Q: What does DFT-r2SCAN give for Ir$_{3}$Ti$_{2}$ (#139)?
A: The ΔE$_{f}$ is -0.7 eV per atom.

Q: What does r2SCAN+rVV10 give for K2Bi2Ti3O10 (Aea2)?
A: The ΔE$_{f}$ is -2.6 eV per atom.